First-principles data

Within transition-state theory on RPBE//r²SCAN+rVV10, the etch step Cl2(g) → Cl (on a further Si) + Cl (on its neighbour Si), with the surface's Si-Si and Si-Si and Si-H parted (the first reaction of Cl2 near the Si-Si back bond of (*Si)3SiH) on (111) surface of silicon with one H atop every top-layer Si atom (1.15 nm² cell) (remark: r2SCAN+rVV10 missed its lab check on barriers; another bond may react more easily) is found to have a lg(r/s⁻¹) per free surface site at 25 °C, starting from the gas at a pressure of 1 Torr of -11.3, a lg(r/s⁻¹) per free surface site at 250 °C, starting from the gas at a pressure of 1 Torr of -5.4 and a lg(r/s⁻¹) per free surface site at 600 °C, starting from the gas at a pressure of 1 Torr of -2.2.